[r2SCAN+rVV10] clean InP(110), etch step *InBr + Br2(g) → *InBr-Br + Br (on 1 P), where Br is shared with In (Br2 splitting its Br-Br bond; once the site has reacted with 1 Br2), 1.47 nm² slab cell: product-state length of the new In-Br bond = 2.68 angstrom
[PBEsol on HSE06 geometries] gallium nitride (GaN), osmium replacing gallium (Os_{Ga}), charge +3, spin 1, about C3v symmetry, nucleus: N with 1 Os at 1.86 Å and 3 Ga at 2.07 to 2.09 Å, 1.86 Å from the atom with the most spin, mean of 3 alike: a_iso(¹⁴N) = 0.23 MHz, ¹⁴N anisotropic hyperfine constant b (A∥ = a + 2b) = -1.73 MHz, ¹⁴N nuclear quadrupole coupling constant = 0.79 MHz, ∫(ρ↑ − ρ↓) dV over the atom's Voronoi cell = 0.135 electrons
[r2SCAN on r2SCAN+rVV10 geometries] vacuum-separated Hf₀.₅Zr₀.₅O₂ (001) slab containing 6 cation planes and constructed from the non-centrosymmetric orthorhombic structure (space group Pca2_1), polar axis c, Hf and Zr in alternating planes, 1×2 cell, with 2 OH⁻ on the positive face and 2 H⁺ on the negative face, doped with 2 Nd for Hf and 1 O vacancy per 53 Å² cell, dopants in the outermost cation layer at the positive face (remark: the same calculation in r2SCAN+rVV10 missed its lab check; includes a lasting rearrangement of the host; the doped film is only metastable with the dopants in the middle; includes a rearrangement of a face with the dopants in the middle): segregation energy relative to the film centre, negative if favourable = -0.635 eV per Nd
[TASK] V_N–H pair near the Al₂SiO₅/GaN(0001) heterointerface, d = 1.5 Å into GaN, interface 1: Ga-polar GaN(0001)/Al₂SiO₅ (remark: one site in one model; a metastable level in HSE06; the passivant doesn't stay bonded at the defect; includes a wider rearrangement of the stack; its depth differs with its charge; the same calculation in HSE06 missed its lab check): (+4/+3) charge transition level above the VBM of GaN = 2.52 eV, (+3/+2) charge transition level above the VBM of GaN = 0.46 eV, (+2/+1) charge transition level above the VBM of GaN = 2.70 eV
[rev-vdW-DF2] Al(N(CH3)2)(iPr-amd) adsorbed on Al-terminated Ni2Al3(10-11), iPr-amd: N,N'-diisopropylacetamidinate: work function shift on adsorption at 1 adsorbate per 1.93 nm² = -0.42 eV, highest harmonic vibrational frequency of the adsorbate = 3035 cm⁻¹
[r2SCAN with half a core hole] amorphous In-Ga-Zn-O (In:Ga:Zn = 2:3:1), O atom (neighbours Ga at 1.87 Å (which has 4 O), Zn at 1.93 Å (4 O), Zn at 2.00 Å (5 O), In at 2.38 Å (5 O)), quenched, defect-free, sample ID 4, 1 eV broadening applied, energy calibrant: measured ZnO peak (remark: not checked against measurements; a learned potential made the glass): O K-edge XANES peak height (absolute cross section, peak 1 of 2) = 1.42 Mb, oxygen K-edge photoabsorption cross section at peak 2 of 2 = 0.49 Mb
[r2SCAN+rVV10] rock salt AlN with Be on 4.17% of the cation sites and Sn on 4.17% of the cation sites, stress-free, one quasi-random Al44Be2Sn2N48 cell: average Bader charge of Al = 2.54 e, average Bader charge of Sn = 2.31 e, average Bader charge of Be = 1.74 e, average Bader charge of N = -2.50 e
[r2SCAN] 4H-silicon carbide in P6₃mc, chlorine replacing carbon paired with gallium replacing silicon (Cl_{C}–Ga_{Si}), 4H host, defect charge +2, C site (C–Si 4 × 1.89 Å) and Si site (Si–C 4 × 1.89–1.90 Å): mean QTAIM charge q(C) of 3 atoms 4.1 Å from the centre of the defect = -2.77 e
[r2SCAN+rVV10] Ge(110), with one H on each top Ge atom, etch step (*Ge)(*GeH)GeF2 + HF(g) + HF(g) → (*GeH)GeF3 + *GeH + HF(g) (HF breaking the Ge-Ge back bond, with a second HF as the proton's relay; once the site has reacted with 1 HF), 1.36 nm² cell (remark: the relay never takes the proton): vibrational zero-point correction to ΔE‡ with respect to the pre-reaction adsorption complex = -0.12 eV, zero-point correction to the barrier measured from the separated reactants = 0.03 eV
[r2SCAN] amorphous In-Zn-O with In:Zn = 5:1, In atom (bonded to 6 O; 2.83 Å from the defect) at two interstitial H from a split H2 (charge 0; as one H on metal and a hydroxyl; the metals nearest to either H are In at 1.8 Å, Zn at 2.3 Å, In at 2.6 Å, In at 2.8 Å and In at 3.2 Å) (remark: such values missed their lab check, which had only other elements; a learned potential made the glass; the sign means little, as η is near 1): C_Q(¹¹⁵In) = 235 MHz, quadrupolar asymmetry parameter ηQ = 0.93
[harmonic transition-state theory on RPBE//rev-vdW-DF2] reaction Cu(Me-amd)* + H* → Cu* + HMe-amd* on Al/Cu-terminated θ-CuAl2(101), HMe-amd: N,N'-dimethylacetamidine, Me-amd: N,N'-dimethylacetamidinate: log10 of the forward rate constant in site⁻¹ s⁻¹ at 200 °C and unit coverages = -0.2, log10 of the forward rate constant in site⁻¹ s⁻¹ at 300 °C and unit coverages = 2.1, log10 of the forward rate constant in site⁻¹ s⁻¹ at 400 °C and unit coverages = 3.8, log₁₀(k_−1/s⁻¹), reverse step, per site with θ = 1 for each reacting adsorbate, T = 300 °C = 5.2
[rev-vdW-DF2] solid Ba2(C9H10BN6)4 (C9H10BN6 has SMILES c1cnn([BH-](n2cccn2)n2cccn2)c1), molecular crystal, space group C2/c, 2 formula units per primitive cell, an ordered model of a disordered crystal: density = 1.653 g/cm^3, lattice parameter along the unique axis = 15.912 angstrom
[HSE06] alpha-arsenic triselenide, cadmium replacing arsenic (Cd_{As}), 4e site, 3 × Se at avg. 2.42 Å, all Δμ = 0 vs. the pure elements (remark: not checked against measurements): formation energy ΔEf with the Fermi level at the center of the bandgap = -0.14 eV, favored charge state for the Fermi level at the gap center = -1 e, formation energy at the VBM for charge state +3 = -0.82 eV, formation energy at the VBM for charge state +1 = -0.51 eV, formation energy at the VBM for charge state -1 = 0.87 eV
[r2SCAN + T-matrix and Boltzmann transport] indium gallium zinc oxide (ZnInGaO₄) in R3m, platinum replacing gallium (Pt_{Ga}), chemically ordered cell, 1E20 defects/cc, each of charge -1, Pt relaxes away from the substitutional site, carrier scattering of phonons omitted, direction-averaged (remark: this method missed its lab check on dopants that give free carriers; the defect's scattering is probably a little low; the real, disordered material conducts heat much less well; probably a little high, from the phonon mesh): phonon thermal conductivity degradation (T = 300 K) = 30 %, added lattice thermal resistivity Δ(1/κL) at room temperature = 18 m K/kW
[ωB97M-V/C-PCM//B3LYP-D4] cleavage of the Si–O bond in Si(OH)₃-OSi(CH₃)₃ (a model cluster for a silylated oxide or low-k dielectric) by aqueous OH⁻, extra explicit waters: 3, etchant: 1 M, mechanism: associative (remark: this method missed its lab check): Gibbs free energy of the reactant complex relative to the separated reactants at 25 °C = -7.8 kJ mol⁻¹, Gibbs free energy of the first transition state (Si-O bond formation) relative to the separated reactants at 25 °C = 38.0 kJ mol⁻¹, free energy ΔG of the reaction intermediate referenced to infinitely separated reactants (adduct, 25 °C) = 28.8 kJ mol⁻¹, Gibbs free energy of TS2 (Si–O bond cleavage) relative to the separated reactants at 25 °C = 40.9 kJ mol⁻¹, product-complex free energy at 25 °C, referenced to the free reactants = -0.1 kJ mol⁻¹
[r2SCAN molecular dynamics] initially bare monoclinic HfO2(-111), then modified (added HF: 3.1 per nm²), recoil ejection of HfF from the surface, kick along the outward normal to the group HfF as a whole, which has 5 Hf-O bonds to the surface and whose Hf lies 2.23 Å below the highest atom, 1.31 nm² cell at 0 K (remark: not checked against measurements; it probably comes clear as an ion, and the cost of making it neutral is counted): estimated asymptotic outward kinetic energy of HfFO₂ for an initial recoil energy of 25.49 eV = 0.28 eV
[PBEsol ΔSCF on r2SCAN+rVV10 geometries] hydroxylated α-Al₂O₃(0001) slab carrying 15.3 bridging OH groups per square nanometer of surface, C atom (in a molecule with no bond to the surface; bonded to O and 2 C; one of 2 alike) of intact adsorbed acetylacetone (enol), adsorbed at an areal density of 0.73/nm² (remark: not checked against measurements; less sure, as electrons probably drifted into a level that the hole pulls down): core-level C 1s binding-energy shift relative to C bonded to O and 2 C in gaseous Hacac, C-O 1.25 Å, C-C 1.43 to 1.50 Å = -1.02 eV
[RPBE//rev-vdW-DF2] adsorbed SiH₄ on the Si-terminated (10-12) surface of NbSi₂ at a preadsorbed Si coverage of 13.7 atoms nm⁻², slab cell with a surface area of 1.53 nm² (remark: the same calculation in rev-vdW-DF2 missed its lab check on clean surfaces; the layer has a lower arrangement that the search missed): energy of adsorption (negative = exothermic) = 0.14 eV
[rev-vdW-DF2] reaction Si3H8* → SiH3SiH2* + SiH3* on Si-terminated C54-TiSi2(111) precovered with 3.9 (Cp) per nm², slab cell with a surface area of 1.82 nm² (remark: this method missed its lab check on clean surfaces' barriers; the layer has a lower arrangement that the search missed; the saddle has no imaginary mode on a rigid slab; the layer rearranges into a higher form than its reference, and a lower one may exist; DFT didn't follow the whole path; it binds differently on the clean surface; the clean surface's cell may differ in width): transition-state energy relative to that on the clean surface, both referenced to the gas phase = 2.35 eV
[r2SCAN] AlAs in F-43m, interstitial H at the Al core of the 30° Shockley partial, Burgers vector 1/6⟨112⟩, line along ⟨110⟩, glide plane (111), core structure: glide set, with its core atoms paired along the line, one defect per 16.1 Å of line: shortest interatomic distance to H at the core in charge state +1 = 1.68 angstrom, Löwdin charge on H at the dislocation core in charge state +1 = -0.23 e, distance of the lowest-energy site from the dislocation core centre, charge state +1 = 0.6 angstrom, excess Voronoi volume, in the undecorated dislocation core, of the lowest-energy site for defect charge +1 = 0.2 %
[r2SCAN] amorphous In-Ga-Zn-O (In:Ga:Zn = 5:1:3), Zn atom (bonded to 3 O; to 4 O without the defect; 2.59 Å from the defect) at an O vacancy (charge 0; the missing O was bonded to 2 In, 1 Ga and 1 Zn; nearest metals In at 1.7 Å, In at 1.9 Å, Zn at 2.6 Å, Ga at 3.2 Å and Ga at 3.3 Å) (remark: such values missed their lab check; a learned potential made the glass): C_Q(⁶⁷Zn) = 56.9 MHz, quadrupolar asymmetry parameter ηQ = 0.08
[r2SCAN ΔSCF on r2SCAN+rVV10 geometries] α-cristobalite SiO2(101) with 4.9 single silanols per nm², C atom (in C6H16HfN2O; bonded to 3 H and C; one of 2 alike) of the adsorbed product of the step O-Hf(NEtMe)3* + O → O-HfO(NEtMe)2* + NEtMe (earlier: Hf(NEtMe)4 binds at O-H and loses NEtMe as HNEtMe), coverage 0.61 per nm² (remark: its lab check passed, but had no case like this; the product may have lower forms): C 1s BE (vs. E_vac of the adsorbate-free surface, one-point calibration to experiment) = 290.28 eV
[PBEsol] bare (0001)-oriented Ru, band of the symmetric Ru-C stretch of CH3 bonded to three Ru (3 modes per cell) at the reacting site after the step AlMe2* → AlMe* + Me* (earlier: AlMe3 monomer dissociates at its bond to Me), 1.0 nm² per periodic cell (remark: such values missed their lab check in r2SCAN+rVV10; one Me had left the Al atom beforehand, which the equation doesn't show; the product may have lower forms): intensity-weighted mean harmonic frequency = 408 cm⁻¹
[RPBE] As_Si at the coincidence interface of Pnma NiSi(010) and WC-type TaN(0001) terminated by Ta, 1.42 nm² of interface per solute atom, surface cell ratio 5:19, relative rotation 7.4°, residual TaN strain 3.5% / -3% (remark: the same calculation in r2SCAN missed its lab check; an idealized interface, with no sites tried inside the TaN; the conductor would break within itself first): Rice-Wang embrittlement energy per solute atom, signed negative for embrittlers and positive for cohesion enhancers, solute ending up on the NiSi fracture surface = -1.05 eV